DFT results

Task: estimate the PBE against the same structure result for B2O3 (Fdd2) (compare: structure).
Answer: GGA-PBE energy difference, this structure minus the lower one in the trial report 4 meV/atom

Q: What does PBE against the same structure give for CrCs2O4 (C2/m) (compare: structure)?
A: The GGA-PBE energy difference, this structure minus the lower one in the trial report is 22 meV/atom.